4H-SiC(000-1)–NbIr3 interface
functional: r2SCAN meta-GGA
areal energy density of the interface: 1.50 J/m²

monoclinic Sb2AsS2(20-1)/tetragonal BaTiO3(110) junction
functional: r2SCAN+rVV10 with HSE06 band edges
valence band lineup (Sb2AsS2 measured from BaTiO3): 2.94 eV
conduction band lineup (Sb2AsS2 measured from BaTiO3): 0.26 eV